First-principles data

compound & method & remark & specific resistance [fΩ m²] & mean electron reflection probability [%] & Landauer conductance per area [×10¹⁵ S/m²] \\
\hline
Σ57 (871)[-111] symmetric tilt grain boundary in fcc Rh & PBEsol + Landauer transport & the same calculation in r2SCAN missed its lab check; a lower structure may exist & 0.249 & 36.4 & 1.464 \\